Computed values

formula; space group; system; theory; remark; result
Pt₂Ge; I4/mmm, No. 139; Bi dopant on a Ge site, 1 in 8; HSE06; -; D(E) averaged from about 0.4 eV below to about 0.4 eV above EF 0.218 states/eV per atom
TaNb₂Mo₁₃; P4/mmm, No. 123; -; r2SCAN+D3(BJ)-ATM; doubtful; D(E) averaged from about 0.4 eV below to about 0.4 eV above EF 0.447 states/eV per atom
Hf₃ZnO (1 1 0); Cmcm, No. 63; 9.6 Å film; HSE06; -; theoretical band gap 0.00 eV
Ca₅LaN₄ (0 1 0); C2/m, No. 12; 5.4 Å film; PBEsol; -; theoretical band gap 0.00 eV
Nb₂V₂C₃; C2/m, No. 12; -; HSE03; -; D(E) averaged from about 0.2 eV below to about 0.2 eV above EF 0.419 states/eV per atom
Mg₂Zn₂Al; P4/mbm, No. 127; -; N12; -; D(E) averaged from about 0.2 eV below to about 0.2 eV above EF 0.372 states/eV per atom
Sc₅BiTe₄; Immm, No. 71; -; LDA; doubtful: it includes the strain energy of another functional's geometry; formation energy per atom -1.15 eV per atom
Ca₃MgPd₈; P1, No. 1; neutral Ca vacancy (next to 3 Ca, 1 Mg and 12 Pd), 36-atom cell; HSE06; -; D(E) averaged from about 0.4 eV below to about 0.4 eV above EF 0.377 states/eV per atom